Calculated properties

Task: estimate the HSE06 result for InSCl in #11.
Answer: theoretical band gap 2.63 eV